Calculated properties

B2 YMg | RPBE (remark: −0.92 eV on another face) | adsorption energy of H by RPBE: -0.647 eV
yttrium zirconium nitride Y2Zr2N3 (C2/m) | DFT (r2SCAN) | density: 6.16 g/cm³ | energy above competing phases: 43 meV/atom | cohesive energy: 6.53 eV/atom | states at Fermi level: 0.34 per eV per atom
Cu2InGaSeS3 (P1) | hybrid DFT (HSE06) | calculated band gap: 1.50 eV
Fe2P-type Pd2Si (11-21) | DFT (r2SCAN) | adsorption energy of H by r2SCAN: -0.49 eV | adsorption energy of O by r2SCAN: -0.02 eV | adsorption energy of H less that of O by r2SCAN: -0.47 eV
barium palladium germanide BaPdGe2 (Cmcm) | r2SCAN+rVV10 | formation energy: -0.67 eV/atom
scandium aluminum nitride Sc3AlN (Pm-3m), (210) surface plane | DFT (r2SCAN) | work function: 3.28 eV
gold sulfide Au2S (Pn-3m) | DD-r2SCANH with spin-orbit coupling | calculated band gap: 2.77 eV
indium vanadium oxide In3VO6 (R-3) | DFT (r2SCAN) (remark: the magnetic order is undecided) | net magnetic moment: 0.00 μB/atom
potassium nickel oxide K3Ni2O4 (Cmcm) | r2SCAN+U | density: 3.45 g/cm³ | energy above competing phases: -11 meV/atom
hafnium niobium carbide HfNb3C4 (Pm-3m) | DFT (r2SCAN) | formation energy: -0.75 eV/atom
BaAs2O6 (C2/c) | HSE06 with spin-orbit coupling | excess of the least direct gap over the band gap by HSE06 with spin-orbit coupling: 0.00 eV | narrowing of HSE06's band gap by spin-orbit coupling: 0.00 eV
intermetallic Ba2RhZn (P63/mmc) | r2SCAN+rVV10 | formation energy: -0.32 eV/atom
copper manganese tungsten selenide Cu6MnWSe8 (P-4m2) | r2SCAN+rVV10 | formation energy: -0.34 eV/atom
NaCa3RuO6 (R-3c) | hybrid DFT (HSE06) | calculated least direct gap: 2.86 eV | calculated band gap with spin-orbit coupling: 2.81 eV
AuGa (Pnma) | DFT-PBEsol | density: 12.74 g/cm³ | energy above competing phases: -31 meV/atom | states at Fermi level: 0.25 per eV per atom
manganese molybdenum nitride MnMo17N36 (Cm) | DFT (r2SCAN) | volume: 9.4 Å³/atom